DFT results

r2SCAN+rVV10 run on molybdenum oxide MoO2 in R3m finished: crystal density = 6.34 g/cc, E_coh per atom = 5.95 eV per atom; vs measured: MoO2 (P21/c): cohesive energy 6.03 eV per atom (atomization enthalpy at 298 K, from measured heats, thermochemical cycle); MoO2 (rutile-type): density 6.47 g/cm³
DFT-r2SCAN run on CdZn4Se5 in I-4 finished: crystal density = 5.36 g/cc, decomposition energy (negative if stable) = 5 meV/atom, E_coh per atom = 2.79 eV per atom
DFT-r2SCAN run on NaAlSi in P4/nmm finished: crystal density = 2.10 g/cc, decomposition energy (negative if stable) = -102 meV/atom, E_coh per atom = 3.26 eV per atom, electronic density of states at the Fermi level N(EF) = 0.13 per eV per atom
DFT-r2SCAN run on Fe10GaAl5 intermetallic in I422 finished: crystal density = 6.27 g/cc, decomposition energy (negative if stable) = 133 meV/atom, E_coh per atom = 4.30 eV per atom, electronic density of states at the Fermi level N(EF) = 0.45 per eV per atom
DFT-r2SCAN run on RhCu12Ga3 intermetallic in P4/mmm finished: crystal density = 9.19 g/cc, decomposition energy (negative if stable) = 60 meV/atom, E_coh per atom = 3.88 eV per atom, electronic density of states at the Fermi level N(EF) = 0.32 per eV per atom
r2SCAN+rVV10 run on KSc27As24Te6 in P31m finished: crystal density = 4.77 g/cc, decomposition energy (negative if stable) = 25 meV/atom, E_coh per atom = 5.04 eV per atom, electronic density of states at the Fermi level N(EF) = 0.15 per eV per atom
r2SCAN+rVV10 run on Ba2SiSe2S2 in P2_1/m finished: crystal density = 4.39 g/cc, decomposition energy (negative if stable) = -18 meV/atom, E_coh per atom = 4.80 eV per atom
DFT-r2SCAN run on Ag8Ga7MoTe4S12 in P1 finished: crystal density = 5.14 g/cc, decomposition energy (negative if stable) = 103 meV/atom, E_coh per atom = 3.38 eV per atom
DFT-r2SCAN run on Hf2Ta3CuC4N2 in R-3m finished: crystal density = 12.00 g/cc, E_coh per atom = 7.55 eV per atom, electronic density of states at the Fermi level N(EF) = 0.187 per eV per atom
DFT-PBEsol run on IrPd3Al2Bi intermetallic in P4/nmm finished: crystal density = 11.51 g/cc, decomposition energy (negative if stable) = 38 meV/atom, electronic density of states at the Fermi level N(EF) = 0.31 per eV per atom
DFT-r2SCAN run on magnesium nickel titanium oxide Mg16NiTi15O48 in R3 finished: crystal density = 3.97 g/cc, decomposition energy (negative if stable) = 33 meV/atom, E_coh per atom = 6.10 eV per atom
DFT-r2SCAN run on NdPt in Pnma finished: crystal density = 11.72 g/cc, decomposition energy (negative if stable) = -96 meV/atom, electronic density of states at the Fermi level N(EF) = 0.52 per eV per atom
DFT-r2SCAN run on Ba4V2O8Te in C2/m finished: crystal density = 4.81 g/cc, E_coh per atom = 5.77 eV per atom
r2SCAN+rVV10 run on SmAgTe2 in Pnma finished: crystal density = 7.44 g/cc, decomposition energy (negative if stable) = 11 meV/atom
r2SCAN+rVV10 run on SrPtO3 in Pnma finished: crystal density = 8.03 g/cc, decomposition energy (negative if stable) = 29 meV/atom, E_coh per atom = 5.07 eV per atom
r2SCAN+D4 run on lithium bismuth telluride Li2Bi4Te in R-3m finished: crystal density = 7.00 g/cc, decomposition energy (negative if stable) = 102 meV/atom, electronic density of states at the Fermi level N(EF) = 0.01 per eV per atom
r2SCAN+U run on Sr7LaMn8Se8O48 in P1 finished: crystal density = 4.76 g/cc, decomposition energy (negative if stable) = 86 meV/atom
DFT-r2SCAN run on Hf3Si4AsTe in Amm2 finished: crystal density = 8.28 g/cc, decomposition energy (negative if stable) = 5 meV/atom, E_coh per atom = 5.47 eV per atom, electronic density of states at the Fermi level N(EF) = 0.19 per eV per atom
r2SCAN+rVV10 run on silver telluride Ag39Te4 in P-42m finished: crystal density = 9.61 g/cc, decomposition energy (negative if stable) = 41 meV/atom, E_coh per atom = 3.09 eV per atom, electronic density of states at the Fermi level N(EF) = 0.35 per eV per atom
DFT-r2SCAN run on TbScPd intermetallic in I4_1/amd finished: crystal density = 7.73 g/cc, decomposition energy (negative if stable) = 39 meV/atom, electronic density of states at the Fermi level N(EF) = 0.46 per eV per atom
r2SCAN+U run on lutetium bismuth oxide LuBi3O6 in Cm, spin polarization neglected finished: crystal density = 9.12 g/cc
DFT-r2SCAN run on MgAl4GeN6 in P2_1 finished: crystal density = 3.70 g/cc, decomposition energy (negative if stable) = 18 meV/atom, E_coh per atom = 5.37 eV per atom
r2SCAN+U run on titanium rhenium oxide Ti5ReO12 in P-1 finished: crystal density = 4.99 g/cc, decomposition energy (negative if stable) = 54 meV/atom
DFT-r2SCAN run on Li8Ti12B32F in R3m finished: crystal density = 3.30 g/cc, decomposition energy (negative if stable) = 20 meV/atom, E_coh per atom = 5.98 eV per atom, electronic density of states at the Fermi level N(EF) = 0.12 per eV per atom